DFT results

[DFT (r2SCAN)] CaMnZnP₂ in P2₁/m, monoclinic: net spin moment = 0.00 μ_B/atom